Calculated properties

cubic RuCuAl$_{2}$ (Fm$\bar{3}$m); DFT-r2SCAN; density 6.946 g/cm³; mean distance to the nearest neighbour 2.570 Å; lattice constant a 5.935 Å; mean distance from the Ru site to its 8 nearest neighbours 2.570 Å
Co7Al (Fm-3m), -1.5% uniaxial strain along [001]; DFT-r2SCAN; density 8.215 g/cm³; mean distance to the nearest neighbour 2.495 Å; shortest distance from Al to its first shell of neighbours 2.495 Å; longest distance from Al to its first shell of neighbours 2.523 Å; mean transverse strain 0.705 %
triclinic BeInAlSe$_{3}$S (P1); DFT-r2SCAN; density 4.248 g/cm³; mean distance to the nearest neighbour 2.253 Å; lattice constant a 5.566 Å; lattice constant b 5.582 Å; lattice constant c 6.563 Å; mean distance from Se to its 3 nearest neighbours 2.417 Å
rhombohedral Ge$_{2}$Se$_{3}$ (R$\bar{3}$); r2SCAN+rVV10; density 5.506 g/cm³; mean distance to the nearest neighbour 2.551 Å; lattice constant a 6.482 Å; mean distance from the Se site to its 3 nearest neighbours 2.583 Å
monoclinic CsRbHOF (Cm); DFT-PBEsol; density 3.744 g/cm³; mean distance to the nearest neighbour 2.050 Å; lattice constant a 6.553 Å; lattice constant b 5.893 Å; lattice constant c 5.844 Å; β of the conventional cell 90.38 °
rhombohedral CaAl$_{2}$S$_{4}$ (calcium thioaluminate) (R$\bar{3}$m); r2SCAN+D3(BJ); density 2.393 g/cm³; mean distance to the nearest neighbour 2.288 Å; lattice constant a 3.769 Å; lattice constant c 37.62 Å; mean distance from the Ca site to its 6 nearest neighbours 2.716 Å
Sr5CaAg4Zn2 (C2/m); DFT-r2SCAN; density 5.011 g/cm³; mean distance to the nearest neighbour 3.275 Å; lattice constant a 10.88 Å; lattice constant b 7.683 Å; lattice constant c 8.695 Å; β of the conventional cell 108.4 °
tetragonal MgAgZn (I4mm); DFT-r2SCAN; density 6.516 g/cm³; mean distance to the nearest neighbour 2.768 Å; lattice constant a 3.336 Å; lattice constant c 9.045 Å; mean distance from the Ag site to its 14 nearest neighbours 2.980 Å
rhombohedral LaAuNiZn (R3m); DFT-r2SCAN; density 9.441 g/cm³; mean distance to the nearest neighbour 2.679 Å; lattice constant a 4.329 Å; lattice constant c 14.95 Å; mean distance from the Au site to its 10 nearest neighbours 2.868 Å
hexagonal LaZn$_{3}$ (P6$_{3}$/mmc); DFT-r2SCAN; density 6.574 g/cm³; mean distance to the nearest neighbour 2.781 Å; lattice constant a 6.753 Å; lattice constant c 4.286 Å; mean distance from the Zn site to its 6 nearest neighbours 2.669 Å
orthorhombic ZnAg$_{3}$ (Pmmm); DFT-r2SCAN; density 9.792 g/cm³; mean distance to the nearest neighbour 2.809 Å; lattice constant a 2.857 Å; lattice constant b 4.043 Å; lattice constant c 5.711 Å; mean distance from the Zn site to its 12 nearest neighbours 2.843 Å
rhombohedral V$_{2}$PtC (R3m); DFT-r2SCAN; density 10.96 g/cm³; mean distance to the nearest neighbour 2.174 Å; lattice constant a 2.875 Å; lattice constant c 19.62 Å; mean distance from the Pt site to its 12 nearest neighbours 2.798 Å
rhombohedral rubidium indium bismuth iodide (Rb2InBiI6) (No. 146), at a pressure of 2 GPa; DFT-PBEsol; density 5.189 g/cm³; mean distance to the nearest neighbour 3.133 Å; shortest distance from I to its first shell of neighbours 3.014 Å; longest distance from I to its first shell of neighbours 3.157 Å; change in volume -13.51 %
tetragonal In$_{3}$P$_{2}$Bi (I$\bar{4}$m2); DFT-r2SCAN; density 5.770 g/cm³; mean distance to the nearest neighbour 2.640 Å; lattice constant a 4.365 Å; lattice constant c 18.59 Å; mean distance from the Bi site to its 4 nearest neighbours 2.845 Å
LaV2Si2C (P4/mmm); DFT-r2SCAN; density 5.535 g/cm³; mean distance to the nearest neighbour 2.329 Å; lattice constant a 4.074 Å; lattice constant c 5.584 Å; mean distance from the V site to its 2 nearest neighbours 2.037 Å
TiHfS4 (P-6m2); r2SCAN+D3(BJ); density 4.712 g/cm³; mean distance to the nearest neighbour 2.501 Å; lattice constant a 3.436 Å; lattice constant c 12.22 Å; mean distance from the Ti site to its 6 nearest neighbours 2.469 Å